Simulation summary

MgTiRhIn (P4mm)
functional: r2SCAN
mean interband ε2 from 800 to 2500 nm: 44

SrCaCu2P2 (P-3m1)
functional: HSE06
computed band gap: 0.4 eV

CaMnAl11 (C2/m)
functional: r2SCAN
volume: 17 Å³/atom

HfAgGe (I4/mmm)
functional: r2SCAN
nearest neighbours (Hf–Ge): 2.69 Å
nearest neighbours (Ag–Ag): 2.74 Å

MnB2O4 (C2/c)
functional: r2SCAN+U
computed least direct gap: 4.74 eV

Cs3NdAc2Se6 (C2/m)
functional: HSE06
remark: 4f levels left out
computed band gap: 3.0 eV

BaPd2Zn (R-3m)
functional: r2SCAN
mean Bader basin volume (Ba): 28.4 Å³
mean Bader basin volume (Pd): 23.8 Å³
mean Bader basin volume (Zn): 17.6 Å³

V4AuGeC2 (P-6m2)
functional: r2SCAN
states at the Fermi level: 0.65 per eV per atom